DFT results

According to r2SCAN+rVV10, a polar o-phase (Pca21) ZrO2 (010) film with 12 layers of metal ions and vacuum on both sides (polar along c, both faces bare) (remark: not checked against measurements) has a mean bond length in cation plane 1 from each surface, averaged over both sides of 2.088 Å, a mean bond length in cation plane 2 from each surface, averaged over both sides of 2.146 Å, a mean bond length in cation plane 3 from each surface, averaged over both sides of 2.153 Å, a mean bond length in cation plane 4 from each surface, averaged over both sides of 2.148 Å, a mean bond length in cation plane 5 from each surface, averaged over both sides of 2.148 Å and a mean bond length in cation plane 6 from each surface, averaged over both sides of 2.148 Å.
At the r2SCAN+rVV10 level, a free-standing slab model of the (100) surface of polar orthorhombic Pmn2_1 HfO2 containing 12 cation layers (hkl relative to a 3.4 Å × 5.1 Å × 3.8 Å cell, unpassivated) (remark: not checked against measurements) shows a mean bond length in cation plane 1 from each surface, averaged over both sides of 2.044 Å, a mean bond length in cation plane 2 from each surface, averaged over both sides of 2.131 Å, a mean bond length in cation plane 3 from each surface, averaged over both sides of 2.120 Å, a mean bond length in cation plane 4 from each surface, averaged over both sides of 2.131 Å, a mean bond length in cation plane 5 from each surface, averaged over both sides of 2.127 Å and a mean bond length in cation plane 6 from each surface, averaged over both sides of 2.128 Å.
According to r2SCAN+rVV10, a free-standing (001)-cut membrane of rutile-structured TiO2 (P42/mnm) comprising 10 cationic layers (double-sided adsorption, 2 H2O per side per (2×2) cell of 84 Å²) (remark: not checked against measurements) has a mean bond length in cation plane 1 from each surface, averaged over both sides of 1.848 Å, a mean bond length in cation plane 2 from each surface, averaged over both sides of 1.886 Å, a mean bond length in cation plane 3 from each surface, averaged over both sides of 1.938 Å, a mean bond length in cation plane 4 from each surface, averaged over both sides of 1.942 Å and a mean bond length in cation plane 5 from each surface, averaged over both sides of 1.947 Å.
According to r2SCAN+rVV10, a free-standing (001) film of 6 cation layers cut from non-polar orthorhombic (Pbcn) Hf0.5Zr0.5O2 (indexed on a 5.0 × 5.7 × 5.2 Å cell, Hf and Zr in alternate planes, bare) (remark: not checked against measurements) has a mean bond length in cation plane 1 from each surface, averaged over both sides of 2.024 Å, a mean bond length in cation plane 2 from each surface, averaged over both sides of 2.084 Å and a mean bond length in cation plane 3 from each surface, averaged over both sides of 2.090 Å.
According to r2SCAN+rVV10, the 3-cation-layer free-standing (0001) slab of hexagonal wurtzite AlN (P63mc) (2×2 cell, with 1 × (N³⁻ added on the positive face and N³⁻ taken off on the negative face) per 33 Å² cell) (remark: not checked against measurements) has a bond length averaged over cation layer 1 counting inward from the face toward which the polarization points of 1.898 Å, a bond length averaged over cation layer 2 counting inward from the face toward which the polarization points of 1.884 Å and a bond length averaged over cation layer 3 counting inward from the face toward which the polarization points of 1.818 Å.
According to r2SCAN+rVV10, a substrate-free alpha-Ga2O3 film (R-3c corundum) with (10-10) orientation and 7 layers of cations (hkl relative to a 5.0 Å × 5.0 Å × 13.4 Å cell, unpassivated) (remark: not checked against measurements) has a mean bond length in cation plane 1 from each surface, averaged over both sides of 1.876 Å, a mean bond length in cation plane 2 from each surface, averaged over both sides of 1.972 Å, a mean bond length in cation plane 3 from each surface, averaged over both sides of 1.973 Å and a mean bond length in cation plane 4 from each surface, averaged over both sides of 1.972 Å.